Computed values

Crystal & Case & Functional & Remark & Lower bound on log10 of the ratio of uptake rates, Mo(110) to SiOCH, at 150 °C & Upper end of the range of log10(rate on Mo(110) / rate on SiOCH) for uptake at 150 °C \\
\hline
bare Mo(110) surface versus a methylated amorphous SiO$_2$ surface used to model SiOCH, with 2.8 Si-CH$_3$ and 1.4 OH per nm² & initial uptake of bis(ethylcyclopentadienyl)ruthenium after the inhibitor ethanol (100 Pa; a layer with a one-molecule gap in each cell wherever it stays), P$_{prec}$ = 10 Pa & transition-state theory on optB88-vdW//r2SCAN+rVV10 (no better than guessing on published processes) & r2SCAN+rVV10 missed its lab check on sticking probabilities; first steps on ideal surfaces, not a film's selectivity; one patch of a glass that a learned potential made; the limits are for a further step that takes 1 s or no time; the slab may have a lower form; this approach missed its lab check on selectivity; uptake on Mo(110) is rough; uptake on SiOCH is rough & 6.3 & 10.0 \\